DFT results

amorphous InGaZnO4, O atom (bonded to 1 In and 3 Zn; 3.18 Å from the defect) at interstitial H (charge +1; as a hydroxyl; nearest metals Zn at 2.3 Å, Ga at 2.4 Å, Zn at 2.8 Å, In at 3.0 Å and Ga at 3.1 Å) / HSE06 on r2SCAN geometries (remark: such values missed their lab check; a learned potential made the glass; the structure isn't a minimum in HSE06; includes a lasting rearrangement of the glass) / ¹⁷O C_Q: 1.81 MHz
gallium zinc oxide (amorphous, 1 Ga per 1 Zn), O atom (bonded to 2 Ga and 1 Zn at 1.81 to 2.02 Å), sample 1, generated by quenching, no defect introduced / LAK on r2SCAN geometries (remark: such values missed their lab check; a learned potential made the glass) / ¹⁷O C_Q: 4.53 MHz
amorphous In-Ga-Zn oxide (In:Ga:Zn = 5:1:6), O atom (bonded to 2 In and 1 Zn; 2.51 Å from the defect) at an O vacancy (charge +2; the missing O was bonded to 3 In; nearest metals In at 2.3 Å, In at 2.5 Å, In at 3.0 Å, In at 3.2 Å and In at 3.3 Å) / r2SCAN (remark: such values missed their lab check; a learned potential made the glass; includes a lasting rearrangement of the glass) / ¹⁷O C_Q: 5.57 MHz / quadrupolar asymmetry parameter η_Q: 0.82
indium gallium oxide (amorphous, 1 In per 1 Ga), O atom (bonded to 2 In and 1 Ga; 3.05 Å from the defect) at an O vacancy (charge +2; the missing O was bonded to 1 In and 3 Ga; nearest metals In at 2.0 Å, Ga at 2.3 Å, Ga at 2.5 Å, Ga at 2.6 Å and Ga at 2.9 Å) / LAK on r2SCAN geometries (remark: such values missed their lab check; a learned potential made the glass) / ¹⁷O C_Q: 5.70 MHz
amorphous Ga2O3, O atom (bonded to 3 Ga at 1.83 to 1.93 Å), sample 1, generated by quenching, no defect introduced / HSE06 on r2SCAN geometries (remark: such values missed their lab check; a learned potential made the glass) / ¹⁷O C_Q: 5.91 MHz
amorphous In-Zn oxide (In:Zn = 1:3), O atom (bonded to 2 In and 1 Zn; 3.10 Å from the defect) at an O vacancy (charge +2; the missing O was bonded to 4 Zn; nearest metals Zn at 2.4 Å, Zn at 2.5 Å, Zn at 2.6 Å, Zn at 2.6 Å and Zn at 3.3 Å) / r2SCAN (remark: such values missed their lab check; a learned potential made the glass; includes a lasting rearrangement of the glass) / ¹⁷O C_Q: 3.83 MHz / quadrupolar asymmetry parameter η_Q: 0.29
a-InGaZnO (In:Ga:Zn = 2:1:1), O atom (bonded to 4 In; 2.75 Å from the defect) at an O vacancy holding one H (charge -1; as H on metal; the missing O was bonded to 2 In and 2 Zn; nearest metals Zn at 1.5 Å, In at 2.1 Å, In at 2.2 Å, Zn at 2.4 Å and In at 3.4 Å) / r2SCAN (remark: such values missed their lab check; a learned potential made the glass; it may ionize in a larger cell; metals trap two of the electrons, and in HSE06 such forms are almost never as stable as charge +1) / ¹⁷O C_Q: 1.97 MHz / quadrupolar asymmetry parameter η_Q: 0.76
gallium zinc oxide (amorphous, 1 Ga per 2 Zn), O atom (bonded to 1 Ga and 2 Zn; 3.03 Å from the defect) at an O vacancy (charge 0; the missing O was bonded to 2 Ga and 2 Zn; nearest metals Ga at 1.6 Å, Ga at 1.7 Å, Zn at 2.6 Å, Zn at 2.8 Å and Zn at 3.3 Å) / LAK on r2SCAN geometries (remark: such values missed their lab check; a learned potential made the glass; includes a lasting rearrangement of the glass) / ¹⁷O C_Q: 4.28 MHz
indium zinc oxide (amorphous, 1 In per 1 Zn), O atom (bonded to 4 In; 3.28 Å from the defect) at an O vacancy (charge +2; the missing O was bonded to 3 In and 1 Zn; nearest metals In at 2.1 Å, Zn at 2.5 Å, In at 2.6 Å, In at 2.6 Å and In at 3.5 Å) / LAK on r2SCAN geometries (remark: such values missed their lab check; a learned potential made the glass; includes a lasting rearrangement of the glass) / ¹⁷O C_Q: -2.30 MHz
amorphous In-Ga-Zn oxide (In:Ga:Zn = 2:1:3), O atom (bonded to 2 In and 2 Zn; 3.20 Å from the defect) at an O vacancy holding one H (charge -1; as H on metal; the missing O was bonded to 1 In, 2 Ga and 1 Zn; nearest metals Ga at 1.3 Å, In at 1.7 Å, Zn at 2.7 Å, Ga at 3.1 Å and Zn at 3.3 Å) / r2SCAN (remark: such values missed their lab check; a learned potential made the glass; metals trap two of the electrons, and in HSE06 such forms are almost never as stable as charge +1) / ¹⁷O C_Q: 2.96 MHz / quadrupolar asymmetry parameter η_Q: 0.59
indium zinc oxide (amorphous, 2 In per 1 Zn), O atom (bonded to 3 In; to 4 In without the defect; 3.09 Å from the defect) at an O vacancy holding two H (charge 0; as two H on metals; the missing O was bonded to 4 In; nearest metals In at 2.1 Å, In at 2.2 Å, In at 2.7 Å, In at 3.0 Å and In at 3.5 Å) / r2SCAN (remark: such values missed their lab check; a learned potential made the glass; the structure isn't a minimum in HSE06; the sign means little, as η is near 1) / ¹⁷O C_Q: 3.77 MHz / quadrupolar asymmetry parameter η_Q: 0.93
a-InGaZnO (In:Ga:Zn = 1:3:6), O atom (bonded to 1 In and 3 Zn at 1.94 to 2.13 Å), sample 3, generated by quenching, no defect introduced / r2SCAN (remark: such values missed their lab check; a learned potential made the glass) / ¹⁷O C_Q: -3.32 MHz / quadrupolar asymmetry parameter η_Q: 0.56
indium zinc oxide (amorphous, 1 In per 5 Zn), O atom (bonded to 1 In and 3 Zn; 3.26 Å from the defect) at interstitial H (charge +1; as a hydroxyl; nearest metals Zn at 2.4 Å, Zn at 2.5 Å, Zn at 2.5 Å, Zn at 2.6 Å and Zn at 2.7 Å) / HSE06 on r2SCAN geometries (remark: such values missed their lab check; a learned potential made the glass; includes a lasting rearrangement of the glass; the sign means little, as η is near 1) / ¹⁷O C_Q: 2.56 MHz
indium zinc oxide (amorphous, 1 In per 2 Zn), O atom (bonded to 1 In and 3 Zn; 3.19 Å from the defect) at an O vacancy holding one H (charge +1; as H on metal; the missing O was bonded to 2 In and 2 Zn; nearest metals Zn at 1.9 Å, In at 2.1 Å, In at 2.3 Å, Zn at 2.9 Å and Zn at 3.5 Å) / LAK on r2SCAN geometries (remark: such values missed their lab check; a learned potential made the glass) / ¹⁷O C_Q: 2.05 MHz
a-InGaZnO (In:Ga:Zn = 1:3:2), O atom (bonded to 1 Ga and 3 Zn; 1.96 Å from the defect) at an O vacancy holding one H (charge -1; as H on metal; the missing O was bonded to 1 In, 1 Ga and 2 Zn; nearest metals Ga at 1.5 Å, Zn at 1.9 Å, Zn at 2.6 Å, In at 2.7 Å and Ga at 3.6 Å) / r2SCAN (remark: such values missed their lab check; a learned potential made the glass; it may ionize in a larger cell; metals trap two of the electrons, and in HSE06 such forms are almost never as stable as charge +1) / ¹⁷O C_Q: 3.23 MHz / quadrupolar asymmetry parameter η_Q: 0.35
a-InGaZnO (In:Ga:Zn = 1:1:4), O atom (bonded to 1 Ga and 2 Zn; 1.90 Å from the defect) at interstitial H (charge +1; as a hydroxyl; nearest metals Zn at 2.5 Å, Zn at 2.5 Å, Zn at 2.6 Å, Zn at 2.7 Å and Ga at 3.2 Å) / HSE06 on r2SCAN geometries (remark: such values missed their lab check; a learned potential made the glass) / ¹⁷O C_Q: 2.95 MHz
a-InGaZnO (In:Ga:Zn = 4:2:3), O atom (bonded to 2 In, 1 Ga and 1 Zn; to 2 In and 1 Zn without the defect; 2.78 Å from the defect) at an O vacancy (charge 0; the missing O was bonded to 2 In and 1 Ga; nearest metals Ga at 1.4 Å, In at 1.8 Å, In at 2.3 Å, Zn at 2.7 Å and Zn at 3.4 Å) / r2SCAN (remark: such values missed their lab check; a learned potential made the glass) / ¹⁷O C_Q: -2.68 MHz / quadrupolar asymmetry parameter η_Q: 0.64
a-InGaZnO (In:Ga:Zn = 1:2:1), O atom (bonded to 2 In and 1 Ga at 1.80 to 2.15 Å), sample 1, generated by quenching, no defect introduced / HSE06 on r2SCAN geometries (remark: such values missed their lab check; a learned potential made the glass) / ¹⁷O C_Q: 5.82 MHz
indium zinc oxide (amorphous, 5 In per 1 Zn), O atom (bonded to 4 In; 3.12 Å from the defect) at an O vacancy (charge 0; the missing O was bonded to 4 In; nearest metals In at 2.0 Å, In at 2.1 Å, In at 2.3 Å, In at 2.4 Å and In at 3.5 Å) / LAK on r2SCAN geometries (remark: such values missed their lab check; a learned potential made the glass; it may ionize in a larger cell; the sign means little, as η is near 1) / ¹⁷O C_Q: 0.95 MHz
a-InGaZnO (In:Ga:Zn = 5:1:3), O atom (bonded to 3 In and 1 Zn; 2.69 Å from the defect) at an O vacancy holding two H (charge +2; as one H on metal and a hydroxyl; the missing O was bonded to 3 In and 1 Ga; nearest metals Ga at 1.8 Å, In at 2.3 Å, In at 2.3 Å, In at 2.3 Å and In at 3.5 Å) / r2SCAN (remark: such values missed their lab check; a learned potential made the glass) / ¹⁷O C_Q: 2.86 MHz / quadrupolar asymmetry parameter η_Q: 0.29
a-InGaZnO (In:Ga:Zn = 4:1:1), O atom (bonded to 4 In at 2.10 to 2.40 Å), sample 3, generated by quenching, no defect introduced / r2SCAN (remark: such values missed their lab check; a learned potential made the glass; the sign means little, as η is near 1) / ¹⁷O C_Q: -2.95 MHz / quadrupolar asymmetry parameter η_Q: 0.93
a-InGaZnO (In:Ga:Zn = 3:1:1), O atom (bonded to 2 In and 1 Ga; to 3 In and 1 Ga without the defect; 2.33 Å from the defect) at an O vacancy (charge 0; the missing O was bonded to 2 In and 1 Ga; nearest metals Ga at 1.6 Å, In at 1.9 Å, In at 2.6 Å, In at 3.5 Å and In at 3.7 Å) / HSE06 on r2SCAN geometries (remark: such values missed their lab check; a learned potential made the glass; it may ionize in a larger cell) / ¹⁷O C_Q: 4.14 MHz
amorphous Ga-Zn oxide (Ga:Zn = 5:1), O atom (bonded to 3 Ga; 3.16 Å from the defect) at an O vacancy (charge 0; the missing O was bonded to 2 Ga and 2 Zn; nearest metals Ga at 1.5 Å, Ga at 1.7 Å, Zn at 2.5 Å, Zn at 2.6 Å and Ga at 3.3 Å) / LAK on r2SCAN geometries (remark: such values missed their lab check; a learned potential made the glass) / ¹⁷O C_Q: 5.02 MHz
amorphous In2O3, O atom (neighbours In at 2.07 Å (which has 5 O), In at 2.17 Å (6 O), In at 2.24 Å (6 O); 2.66 Å from the defect) at an O vacancy (charge +2; the missing O was bonded to 4 In; nearest metals In at 2.1 Å, In at 2.2 Å, In at 2.3 Å, In at 2.7 Å and In at 3.5 Å) / r2SCAN (remark: such values missed their lab check; a learned potential made the glass; the structure isn't a minimum in HSE06; includes a lasting rearrangement of the glass) / ¹⁷O C_Q: 4.35 MHz / quadrupolar asymmetry parameter η_Q: 0.71
amorphous In-Ga-Zn oxide (In:Ga:Zn = 2:1:2), O atom (bonded to 3 Zn; 3.48 Å from the defect) at an O vacancy holding two H (charge 0; as two H on metals; the missing O was bonded to 2 In and 2 Zn; nearest metals In at 2.2 Å, In at 2.2 Å, Zn at 2.6 Å, Zn at 3.1 Å and In at 3.7 Å) / LAK on r2SCAN geometries (remark: such values missed their lab check; a learned potential made the glass) / ¹⁷O C_Q: 4.32 MHz
amorphous Ga-Zn oxide (Ga:Zn = 1:5), O atom (bonded to 4 Zn; 3.38 Å from the defect) at an O vacancy (charge 0; the missing O was bonded to 4 Zn; nearest metals Zn at 1.6 Å, Zn at 1.7 Å, Zn at 1.7 Å, Zn at 1.9 Å and Zn at 3.7 Å) / r2SCAN (remark: such values missed their lab check; a learned potential made the glass; the sign means little, as η is near 1) / ¹⁷O C_Q: -1.90 MHz / quadrupolar asymmetry parameter η_Q: 0.90